Computed values

1. Cl interstitial defect in amorphous InGaZnO$_4$, at a site where it rests at charge -1 as a chloride ion, with Cl bonded to Ga at 2.47 Å, In at 2.67 Å, Zn at 2.76 Å, In at 2.97 Å, Fermi level at the conduction band minimum, against ½Cl2: HISS (remark: a learned potential made the glass; not checked against measurements; one site in one model) formation energy in charge state -1 -1.36 eV
2. bilayer of MoSSe (Se-Mo-S from the bottom) on MoSSe (S-Mo-Se from the bottom) in AbA AbA stacking, at +2% biaxial strain, sites lettered from the bottom, anions in capitals: HSE06-D3(BJ) on r2SCAN+rVV10 geometries (remark: not checked against measurements; sensitive to the layer spacing, which this method didn't relax) total energy relative to the AbA BcB configuration 129.85 meV per unit cell
3. bixbyite In2O3 [Ia-3], C on O's site next to interstitial H, charge 0, spin 1/2, about C1 symmetry, nucleus: O with 4 In at 2.18 to 2.25 Å and 1 H at 2.19 Å, 2.83 Å from the atom with the most spin: r2SCAN on HSE06 geometries (remark: this charge is never the stable one) nuclear quadrupole coupling constant of ¹⁷O 1.32 MHz, spin-up minus spin-down electron count in the atom's Voronoi cell 0.039 electrons
4. baddeleyite-type HfO$_2$, barium substituting for hafnium adjacent to tantalum substituting for hafnium, in its lowest form at each charge: HSE06 hybrid DFT (remark: the spin is unsure; the pair may not be bound; the supercell may bias an open shell's anisotropy; not checked against measurements) slope of defect formation energy vs. (001) biaxial tensile strain, charge state -3, Fermi level at VBM -481 meV/%, dE^f/dε under [100] uniaxial tension, charge state -3, E$_F$ = E$_V$ -245 meV/%
5. amorphous Ta$_2$O$_5$ bearing 4.7 OH groups per square nanometer, surface Ta atom (bonded to 5 O, and to N of the adsorbate; 3.7 Å below the adsorbate-free surface's top heavy atom) beside intact adsorbed SiMe3(NMe2), coverage 0.79 per nm²: PBEsol ΔSCF on r2SCAN+rVV10 geometries (remark: its lab check passed, but had no case like this; one small patch, and a learned potential made the glass; the surface is metastable, as it has a lower form; its calibration, in a metal, may not carry over; at best metastable, as a reacted form is lower; less sure for a transition metal in a compound) Ta 4f7/2 binding energy (referenced to the vacuum level of the adsorbate-free surface, calibrated to one measured line) 30.20 eV
6. CH$_3$OH* → CH$_3$O* + H*, Ru(10$\bar{1}$5), 2.4 Me-amd nm⁻² precoverage, 1.69 nm² cell, Me-amd: N,N'-dimethylacetamidinate: rev-vdW-DF2 (remark: this method missed its lab check on clean surfaces' barriers; the clean surface's cell may differ in width) change in transition-state energy from the clean surface, with both energies relative to the gas 0.53 eV
7. Al$_7$BN$_8$ [Cm, no. 8], tantalum in an interstitial position, an ordered alloy: DD-RSH-CAM (remark: a lower state may be missing; this method missed its lab check) highest stable charge state 5 e
8. β-ZrF$_4$(100) with one additional formula unit of ZrF$_4$, reaction Zr* + 4 F* + Htfac(g) → ZrF3(tfac)(g) + HF(g) (tfac = trifluoroacetylacetonate) at the added Zr atom (originally bonded to 6 F), 1.54 nm² cell: r2SCAN+rVV10 (remark: this method missed its lab check on which materials etch) ΔE$_{overall}$ per atom removed 1.91 eV
9. amorphous 3:2:1 indium-gallium-zinc oxide, In atom (bonded to 5 O; 3.22 Å from the defect) at an O vacancy (charge +2; the missing O was bonded to 4 In; nearest metals In at 2.3 Å, In at 2.5 Å, In at 2.6 Å, In at 2.9 Å and In at 3.2 Å): LAK on r2SCAN geometries (remark: such values missed their lab check, which had only other elements; a learned potential made the glass) C_Q(¹¹⁵In) 114 MHz
10. Cl⁺ fragment ion production via e⁻ + SnCl$_4$(NH$_3$) → SnCl$_3$(NH$_3$) + Cl⁺ + 2e⁻ in the gas phase: CCSD(T)//ωB97X-D3(BJ) (remark: not checked against measurements) thermodynamic energy threshold E$_{thr}$ at 0 K 16.35 eV
11. HfSiO$_4$ [I4$_1$/amd, no. 141], nitrogen substituting for oxygen adjacent to phosphorus substituting for silicon, charge -1, spin 1/2, about C1 symmetry, nucleus: O with 1 Si at 1.61 Å and 2 Hf at 2.18 to 2.19 Å, 2.19 Å from the atom with the most spin, the lower in isotropic coupling's size of 2 such: r2SCAN on HSE06 geometries (remark: this charge is never the stable one; the sign means little, as η is near 1) nuclear quadrupole coupling constant of ¹⁷O -2.57 MHz
12. IrAl [Pm$\bar{3}$m, no. 221], vacancy-mediated migration of magnesium, on Al's site, paired with a vacancy of Al: r2SCAN meta-GGA (remark: not checked against measurements; the ideal crystal is unstable in this method; activation energies built on it missed their lab check) barrier to long-range 3D migration 2.77 eV, peak energy of the highest impurity–vacancy exchange step, measured from the most strongly bound impurity–vacancy pair 2.77 eV
13. bare silicon (001) surface with a 2×1 reconstruction, band of the antisymmetric Si-C stretch of C bonded to four Si (mixed with the bend of SiH bonded to C and two Si; skeletal bend at C bonded to four Si; one mode per cell) at the reacting site after the step SiH2Cl2(g) → SiHCl2* + H* (at the two atoms of one dimer (bare Si and bare C)), 2.4 nm² cell: r2SCAN+rVV10 (remark: the product may have lower forms) average length of the bonds undergoing the stretching vibration 1.968 Å, bond-parallel Cartesian force constant k$_∥$ between the two bonded atoms 6.9 eV/Å²
14. amorphous 1:3:6 indium-gallium-zinc oxide, Ga atom (bonded to 4 O at 1.79 to 1.89 Å), defect-free, quenched sample 5: HSE06 on r2SCAN geometries (remark: such values missed their lab check; a learned potential made the glass; the sign means little, as η is near 1) nuclear quadrupole coupling constant C_Q of ⁷¹Ga -21.3 MHz
15. beta-Si$_3$N$_4$ [P6$_3$/m, no. 176], bismuth substituting for silicon, charge -2, spin 1/2, about Cs symmetry, nucleus: Bi with 4 N at 2.17 to 2.55 Å, part of the defect and with the most spin: DD-PBE0 on HSE06 geometries (remark: the isotropic part lacks core polarization) ²⁰⁹Bi isotropic hyperfine coupling constant A$_{iso}$ -1504 MHz, anisotropic ²⁰⁹Bi hyperfine constant b (A∥ = a + 2b) 681 MHz
16. Ti-O bond-breaking step in the wet etch of TiF$_3$-OSi(OH)$_3$ (cluster model of Ti silicate) by aqueous H$_2$O$_2$ (O-O bond retained), 3 further explicit waters, etchant at 1 mol/L, a path on which the metal first binds the new group: ωB97M-V/C-PCM//B3LYP-D4 (remark: this method missed its lab check; in ωB97M-V/SMD it lies below a neighboring minimum, so is no barrier from that side; includes the metal's uptake of water; the metal may hold too few waters; forms with a further bridge, which can be much lower, were left out) ΔG‡(TS2, H transfer) measured from the separated reactants at 25 °C -12.5 kJ mol⁻¹, Gibbs free energy of TS3 (H transfer) relative to the separated reactants at 25 °C -22.8 kJ mol⁻¹, ΔG(TS4) vs. separated reactants (H transfer, 25 °C) -28.2 kJ mol⁻¹
17. Sn ad-cluster of 6 atoms on Ag(111), lowest form found, unreacted with the surface: r2SCAN+rVV10 (remark: this method missed its lab check) cluster binding energy per atom vs. separated adatoms on the surface (positive = bound) 0.66 eV, detachment energy of one atom to an isolated adatom 0.72 eV, cluster binding energy per atom with respect to atoms in vacuum (> 0 if bound) 3.63 eV, E$_{frag}$ (4 + 2 atoms, fragments adsorbed) 0.74 eV, E$_{frag}$ (3 + 3 atoms, fragments adsorbed) 0.56 eV
18. single rhenium atom on the (110) face of molybdenum, unreacted with the surface: r2SCAN+rVV10 (remark: this method missed its lab check) adatom binding energy E$_b$, free-atom reference (positive = bound) 6.51 eV
19. non-crystalline Ga-Zn oxide of metal composition Ga:Zn = 5:1, Ga atom (bonded to 6 O; 3.55 Å from the defect) at interstitial H (charge +1; as a hydroxyl; nearest metals Ga at 2.5 Å, Ga at 2.6 Å, Ga at 3.1 Å, Ga at 3.4 Å and Ga at 3.5 Å): r2SCAN meta-GGA (remark: not checked against measurements; a learned potential made the glass; without the cell's charged background, about 0.2 eV higher per unit of positive charge; with the core hole its sign may differ) initial-state Ga 1s core-level shift (CLS) from the mean Ga binding energy in the defect-free film 0.07 eV, initial-state chemical shift of the Ga 1s XPS binding energy from the same atom's defect-free value 0.03 eV
20. wurtzite GaN [P63mc], Be on Ga's site next to P on N's site, charge +1, C1 symmetry, local vibrational mode: the 2nd highest of 8: HSE06 at r2SCAN's lattice wave number within the harmonic approximation 807 cm⁻¹
21. the reaction Pt(CH3)(CO)2* → Pt(CH3)(CO)* + CO* on Pt(111): harmonic transition-state theory on r2SCAN+rVV10//rev-vdW-DF2 (remark: the same calculation in rev-vdW-DF2 missed its lab check on barriers; a ligand is bound by another atom than usual) log10 of the forward rate constant in s⁻¹ at 200 °C 11.6, log10 of the forward rate constant in s⁻¹ at 300 °C 11.9, log10 of the forward rate constant in s⁻¹ at 400 °C 12.1
22. H-elimination step cyclo[CCH$_2$CH$_2$CHCHCHCH$_2$CH]* → cyclo[CCH$_2$CH$_2$CCHCH$_2$CHCH]* + H* on an Ir(100) slab: harmonic transition-state theory on r2SCAN+rVV10//rev-vdW-DF2 (remark: the same calculation in rev-vdW-DF2 missed its lab check on barriers) log10 of the forward rate constant in s⁻¹ at 200 °C 10.6, log10 of the forward rate constant in s⁻¹ at 300 °C 10.9, log10 of the forward rate constant in s⁻¹ at 400 °C 11.2, log₁₀(k_−1/s⁻¹), reverse step, per site with θ = 1 for each reacting adsorbate, T = 300 °C 4.6
23. Ti$_2$N [P4$_2$/mnm, no. 136], La dissolved, rich limits set by the pure elements or spontaneous vacancies, ignoring other compounds: PBEsol on r2SCAN geometries (remark: the same calculation in r2SCAN missed its lab check; this route is in doubt) equilibrium activation energy Q for diffusion via Ti vacancies in the Ti-rich limit, measured from its lowest-energy site 5.72 eV, activation energy for Ti-vacancy-mediated diffusion at equilibrium under N-rich conditions, referenced to the most stable site 3.51 eV
24. alpha-quartz SiO$_2$ [P3$_2$21, no. 154], nitrogen substituting for oxygen adjacent to hydrogen in an interstitial position, net spin 1 μB at charge +1 and 0 μB at charge 0: HISS (remark: such values missed their lab check) Franck–Condon relaxation energy in charge state +1 after a vertical transition from charge state 0 1.43 eV, dimensionless Huang–Rhys coupling constant S for the defect relaxing in charge state +1 from its charge 0 geometry 26, effective phonon energy ħΩ in charge state +1, along the +1/0 configuration coordinate 47 meV, Franck–Condon relaxation energy in charge state 0 after a vertical transition from charge state +1 1.52 eV, dimensionless Huang–Rhys coupling constant S for the defect relaxing in charge state 0 from its charge +1 geometry 25, effective phonon energy ħΩ in charge state 0, along the +1/0 configuration coordinate 53 meV
25. gaseous AlH2(SiMe3), name: dihydrido(trimethylsilyl)aluminium: binary-encounter-Bethe (BEB) theory on G0W0 levels//ωB97X-D3(BJ) (remark: not checked against measurements) electron energy at the peak of the ionisation cross section 63 eV
26. ZnSe, chlorine substituting for selenium adjacent to lithium substituting for zinc, charge 0, atom: Li with 1 Cl at 2.46 Å and 3 Se at 2.48 Å, part of the defect: HSE06 ΔSCF on r2SCAN geometries (remark: such values missed their lab check, which had only other elements) Li 1s core-level binding energy shift relative to substitutional Li on the Zn site in charge state -1 1.06 eV
27. amorphous Ga-Zn oxide (Ga:Zn = 2:1), Ga atom (neighbours O at 1.86, 1.86 and 1.92 Å; nearest metal Zn at 2.69 Å; 3.05 Å from the defect) with the most spin in its sphere at an O vacancy holding one H (charge 0; as H on metal; the missing O was bonded to 3 Ga; nearest metals Ga at 2.2 Å, Ga at 2.3 Å, Ga at 2.4 Å, Ga at 2.7 Å and Zn at 3.0 Å): r2SCAN meta-GGA (remark: a learned potential made the glass; this form is never the stable one in HSE06) local s spin magnetization inside the PAW sphere 0.148 electrons, p-orbital spin population in the atom's PAW sphere 0.114 electrons, d-orbital spin population in the atom's PAW sphere 0.002 electrons
28. wurtzite AlN [P63mc], interstitial N, net spin 1 μB at charge 0 and 0 μB at charge -1: DD-r2SCAN (remark: other motions may carry the capture; such barriers missed their lab check, and real ones can be far lower) Marcus activation energy for electron capture by the defect in charge state 0 0.78 eV
29. cubic ZnS (F-43m) doped with Cl on 3.12% of the S sites (8.0×10²⁰ cm⁻³), periodic array of neutral dopants, at the undoped r2SCAN lattice, no spin-orbit coupling: r2SCAN meta-GGA (remark: the same calculation in HSE06 missed its lab check; the sampled k-points may miss some valleys) Fermi level relative to the valence band maximum 3.663 eV, blue shift of the absorption edge 1.065 eV, m*$_{opt}$ (electrons) 0.468 m_e, intraband plasma frequency 1.53 eV
30. neutral complex [WO(H$_2$PO$_4$)(OH)$_2$(H$_2$O)$_2$] in water, distorted octahedral, doublet, ligand bound by 1 phosphoryl O, protonated at phosphoryl O ×2; ligand, in any protonation state: phosphate: ωB97M-V/SMD//B3LYP-D4 with no outer waters unpaired spin population on the W atom 0.96
31. hydroxylated monoclinic ZrO2(001), with 7.5 bridging OH per nm², etch step *Zr + *OH + HF(g) + HF(g) → *Zr-F + HF(g) + H2O(g) (HF turning OH into H2O, with a second HF as the proton's relay), 1.07 nm² cell: HSE06-D3(BJ)//r2SCAN+rVV10 (remark: not checked against measurements) co-adsorption energy of the two reactant molecules (negative if bound) -1.23 eV, energy of reaction for infinitely separated reactants and products 0.16 eV, reaction energy from separated reactants to separated products at the most favorable site found -0.43 eV, energy change on forming the adsorbed products from the separated reactants -1.66 eV
32. process Hf(NH2)F4(a) → Hf(HF)(NH)F3(a) at the Hf/N-terminated HfN(100) surface: harmonic transition-state theory on r2SCAN+rVV10//rev-vdW-DF2 (remark: the same calculation in rev-vdW-DF2 missed its lab check on barriers) log10 of the forward rate constant in s⁻¹ at 200 °C -13.3, log10 of the forward rate constant in s⁻¹ at 300 °C -8.6, log10 of the forward rate constant in s⁻¹ at 400 °C -5.3, common logarithm of the rate constant of the back reaction in s⁻¹ at 300 °C 11.4